Calculated properties

* Sc3Sb3Se2STe6, two-dimensional crystal: RPBE (remark: doubtful: it includes the strain energy of another functional's geometry) mixing energy relative to isostructural ScSbSeTe2 and ScSbSTe2 sheets -0.019 meV/atom
* Sc3Sb3SeS2Te6, sheet: GGA-PBEsol (remark: doubtful: the cell and its end members may not have kept one structure) mixing energy relative to isostructural ScSbSeTe2 and ScSbSTe2 sheets 1.052 meV/atom